First-principles data

SnSe<sub>0.1</sub>Te<sub>0.9</sub> in #62, randomly mixed alloy by hybrid DFT (HSE06) => calculated minimum direct energy gap 1.03 eV
orthorhombic NbPtAu in #63 by DFT (r2SCAN) => principal EFG component V<sub>zz</sub> at the Au site -3.54 ×10²¹ V/m², asymmetry parameter of the electric field gradient at Au 0.90, size of the Au NMR quadrupolar coupling C<sub>Q</sub> 46.8 MHz, highest Au NQR frequency 26.4 MHz
hexagonal CaNiO<sub>3</sub> in #186, mobile holes (h⁺) by HSE06+SOC => maximum PF/τ at 300 K with a Seebeck coefficient of at least 100 μV/K in magnitude 5.5 ×10¹⁰ W/(m K² s)
orthorhombic BaBi<sub>2</sub>Se<sub>4</sub> in #63 by HSE06+SOC => intrinsic c-axis thermopower at 300 K -172 μV/K
monoclinic Rb<sub>4</sub>Hf<sub>3</sub>S<sub>14</sub> in #15 by r2SCAN+rVV10 shifted to the HSE06 gap => direct absorption onset at α = 10 μm⁻¹ 3.62 eV
tetragonal Zr<sub>4</sub>CoCu in #123 by r2SCAN+SOC => magnetic anisotropy constant K -0.22 MJ/m³, MCA energy -0.16 meV per magnetic atom
monoclinic Y<sub>4</sub>N<sub>2</sub>S in #12 by DFT (r2SCAN) => principal EFG component V<sub>zz</sub> at the N site 0.23 ×10²¹ V/m², asymmetry parameter of the electric field gradient at N 0.76, size of the N NMR quadrupolar coupling C<sub>Q</sub> 0.113 MHz, highest N NQR frequency 0.106 MHz, asymmetry parameter of the electric field gradient at S 0.71
tetragonal ZrFeSi in #129 by r2SCAN+SOC => local orbital moment on Zr for spin quantisation along the c axis -0.006 Bohr magnetons, local orbital moment on Fe for spin quantisation along the c axis 0.058 Bohr magnetons, orbital contribution to the Zr magnetic moment with spins oriented along the a axis -0.018 Bohr magnetons, orbital contribution to the Fe magnetic moment with spins oriented along the a axis 0.067 Bohr magnetons
orthorhombic BaLaAgSeS<sub>2</sub> in #63 by r2SCAN+SOC => carrier concentration n = p in the undoped material at 900 K 3.6e+14 per cm³
triclinic magnesium pyrovanadate in #2, vanadium-on-Mg antisite, Wyck. 2i, x/a = 0.07, y/b = 0.29, z/c = 0.58 by r2SCAN with HSE06 band edges (remark: further charges may be stable) => (2+/3+) defect level above the top of the valence band 1.50 eV, (2+/3+) defect level below the bottom of the conduction band 2.81 eV, (1+/2+) defect level above the top of the valence band 2.61 eV, (1+/2+) defect level below the bottom of the conduction band 1.71 eV, (0/1+) defect level above the top of the valence band 3.19 eV, (0/1+) defect level below the bottom of the conduction band 1.13 eV
orthorhombic zinc gallium oxide in #74, native Zn interstitial (Zn<sub>i</sub>), Δμ at the growth limit of lowest defect ΔH<sub>f</sub> by r2SCAN with HSE06 band edges (remark: further charges may be stable) => formation energy E<sub>f</sub> of the defect with charge +2 for a Fermi level at the top of the valence band -2.06 eV, formation energy E<sub>f</sub> of the defect with charge +1 for a Fermi level at the top of the valence band 1.19 eV
tetragonal FeNiRh<sub>4</sub>Al<sub>2</sub> in #123 by DFT (r2SCAN) => bare plasma frequency ω<sub>pl</sub> 4.24 eV, root mean square (RMS) electron velocity on the Fermi surface 6.70 ×10⁵ m/s, ρλ 23.3 ×10⁻¹⁶ Ω m², minimum unscreened plasma frequency 4.03 eV, largest principal plasma frequency 4.34 eV, ρλ product along the best axis 20.8 ×10⁻¹⁶ Ω m²
orthorhombic FeRhPd<sub>2</sub>Pt<sub>2</sub> in #26 by DFT (r2SCAN) => asymmetry parameter of the electric field gradient at Rh 0.54
orthorhombic RbAuPaSe<sub>3</sub> in #63 by r2SCAN+rVV10 => size of the Au NMR quadrupolar coupling C<sub>Q</sub> 135 MHz, highest Au NQR frequency 67.7 MHz
Y2Pd9Pt in P4/mmm by DFT (r2SCAN) => principal EFG component V<sub>zz</sub> at the Pt site -8.16 ×10²¹ V/m², asymmetry parameter of the electric field gradient at Pt 0.00
YSbS3 in P21/m, Te on Sb's site by DD-RSH-CAM (remark: further charges may be stable) => (1-/1+) defect level above the top of the valence band 0.78 eV, (1-/1+) defect level below the bottom of the conduction band 0.68 eV